hexagonal Ti3Se4 (space group P63/m) / r2SCAN / volume 21.8 Å³/atom